formula; symmetry; case; functional; remark; result
cristobalite-type aluminium orthophosphate; I4̄, tetragonal; [100] axis strained by +2.25%, remaining dimensions unchanged; DFT-LDA; -; "E_strained − E_unstrained 1.240 meV/atom; uniaxial normal stress (compression negative) 1.298 GPa"
CdBe₃S₃Se; Pmm2, orthorhombic; uniaxial strain ε = +3% along [100]; MACE-MPA-0 (machine-learned potential); -; "E_strained − E_unstrained 4.980 meV/atom; uniaxial normal stress (compression negative) 2.980 GPa"
YSi2; P6/mmm; +1.2% uniaxial strain along [1-100]; r²SCAN; doubtful; E_strained − E_unstrained -2.729 meV/atom
zinc blende gallium monoarsenide; -; -1% (110) biaxial strain; GFN1-xTB (tight binding); -; "E_strained − E_unstrained 1.560 meV/atom; mean in-plane stress (negative in compression) -1.066 GPa"
Sn₃Si₂Ge; Imm2, orthorhombic; -1.5% (001) biaxial strain; DFT-LDA; -; "E_strained − E_unstrained 4.369 meV/atom; mean in-plane stress (negative in compression) -1.804 GPa"
RuAsTe; P2₁/c, monoclinic; +5.4% shear, axes [100] and [010]; MACE-MPA-0 (machine-learned potential); -; "E_strained − E_unstrained 19.72 meV/atom; shearing stress 5.696 GPa"
ZrSnPtS6; P3m1; +2.25% shear strain between [1-100] and [0001]; optPBE-vdW; -; "E_strained − E_unstrained 0.297 meV/atom; shearing stress 0.176 GPa"
cesium hexafluoroaurate(V); R3̄, rhombohedral; -3% (101̄0) biaxial strain; r2SCAN+D3(BJ)-ATM; -; "E_strained − E_unstrained 4.087 meV/atom; mean in-plane stress (negative in compression) -1.339 GPa"
wurtzite CdSe; P63mc; +2.25% shear strain between [1-100] and [0001]; DFT-LDA; -; "E_strained − E_unstrained 0.490 meV/atom; shearing stress 0.261 GPa"
NbPtGa; F-43m; +2% uniaxial strain along [001]; r²SCAN; -; "E_strained − E_unstrained 2.983 meV/atom; uniaxial normal stress (compression negative) 2.703 GPa"
Cu₂HgGeSe₂Te₂; Fmm2, orthorhombic; +1.6% (010) biaxial strain; PET-OMAD-S (machine-learned potential); -; "E_strained − E_unstrained 3.873 meV/atom; mean in-plane stress (negative in compression) 1.503 GPa"
Al2PSb; P-4m2; -2% biaxial strain in the (110) plane; MACE-MPA-0 (machine-learned potential); -; "E_strained − E_unstrained 6.462 meV/atom; mean in-plane stress (negative in compression) -2.112 GPa"
Cu2Al3; P-3m1; -1% uniaxial strain along [11-20]; EAM (force field); -; "E_strained − E_unstrained 1.097 meV/atom; uniaxial normal stress (compression negative) -2.573 GPa"
CdBe₄S₂Se₃; Imm2, orthorhombic; uniaxial strain ε = +3% along [010]; GGA-PBEsol; -; "E_strained − E_unstrained 5.400 meV/atom; uniaxial normal stress (compression negative) 3.214 GPa"
La₂SeF₂Cl₂; R3̄m, rhombohedral; uniaxial strain ε = +1.2% along [11̄00]; r2SCAN+D3(BJ); -; "E_strained − E_unstrained 0.985 meV/atom; uniaxial normal stress (compression negative) 1.159 GPa"
magnesium boronitride; P4/mmm, tetragonal; +2% (001) biaxial strain; DFT-LDA; -; "E_strained − E_unstrained 7.475 meV/atom; mean in-plane stress (negative in compression) 5.388 GPa"
lithium hexachlorohafnate; R3̄, rhombohedral; uniaxial strain ε = -3% along [112̄0]; PET-OMat-S+D3(BJ) (machine-learned potential); -; "E_strained − E_unstrained 2.899 meV/atom; uniaxial normal stress (compression negative) -1.440 GPa"
ordered YSc₀.₅In₀.₅N₂; Pmm2, orthorhombic; uniaxial strain ε = -2.4% along [001]; MACE-MPA-0+D3(BJ) (machine-learned potential); -; "E_strained − E_unstrained 7.754 meV/atom; uniaxial normal stress (compression negative) -7.835 GPa"
La₂Pt₄ZnAg₃; C222, orthorhombic; +1% (100) biaxial strain; SevenNet-l3i5 (machine-learned potential); -; "E_strained − E_unstrained 1.957 meV/atom; mean in-plane stress (negative in compression) 1.499 GPa"
AlB₃N₄; P4̄m2, tetragonal; under biaxial strain of +3.6% in the (001) plane, other dimensions fixed; SG4; -; "E_strained − E_unstrained 39.59 meV/atom; mean in-plane stress (negative in compression) 24.31 GPa"
tetragonal scheelite bismuth vanadium tetraoxide; I4₁/a, tetragonal; -3% (110) biaxial strain; GGA-PBEsol; -; "E_strained − E_unstrained 15.05 meV/atom; mean in-plane stress (negative in compression) -6.269 GPa"
Be2STe; I-42d; +3.6% biaxial strain in the (001) plane, other dimensions held; r²SCAN; -; "E_strained − E_unstrained 23.91 meV/atom; mean in-plane stress (negative in compression) 5.433 GPa"
ordered GaP₀.₄As₀.₄Sb₀.₂; R3m, rhombohedral; under biaxial strain of +1% in the (101̄0) plane, other dimensions fixed; r²SCAN; -; "E_strained − E_unstrained 2.550 meV/atom; mean in-plane stress (negative in compression) 1.709 GPa"
Ag₃VTe₄; P4̄3m, cubic; -2% (110) biaxial strain; r²SCAN; -; "E_strained − E_unstrained 2.555 meV/atom; mean in-plane stress (negative in compression) -0.624 GPa"
alpha-Zr₂N₂S; -; uniaxial strain ε = -2.4% along [0001]; r²SCAN; -; "E_strained − E_unstrained 6.003 meV/atom; uniaxial normal stress (compression negative) -5.311 GPa"
Ca4As2BrI; R-3m; +1.5% shear strain between [11-20] and [1-100]; GGA-PBEsol; -; "E_strained − E_unstrained 0.493 meV/atom; shearing stress 0.369 GPa"
In₄Ga₂As₃Sb₃; P3m1, trigonal; uniaxial strain ε = -0.5% along [11̄00]; PET-OMat-S (machine-learned potential); -; "E_strained − E_unstrained 0.112 meV/atom; uniaxial normal stress (compression negative) -0.246 GPa"
Si₃GeSn₂; I4̄m2, tetragonal; under biaxial strain of +3% in the (001) plane, other dimensions fixed; GGA-PBEsol; -; "E_strained − E_unstrained 19.16 meV/atom; mean in-plane stress (negative in compression) 3.937 GPa"
Rb₂SrCd₂S₄; C2/m, monoclinic; under biaxial strain of +2% in the (001) plane, other dimensions fixed; GGA-PBEsol; -; "E_strained − E_unstrained 4.810 meV/atom; mean in-plane stress (negative in compression) 1.320 GPa"
MgAg2SiSe4; I-42m; +3% uniaxial strain along [001]; TM; -; "E_strained − E_unstrained 1.947 meV/atom; uniaxial normal stress (compression negative) 0.892 GPa"
rock salt gallium mononitride; -; -2% (111) biaxial strain; MS2; -; "E_strained − E_unstrained 15.90 meV/atom; mean in-plane stress (negative in compression) -13.37 GPa"
Pb2MgSSe2; Imm2; +0.75% uniaxial strain along [100]; optB88-vdW; -; "E_strained − E_unstrained 0.322 meV/atom; uniaxial normal stress (compression negative) 0.530 GPa"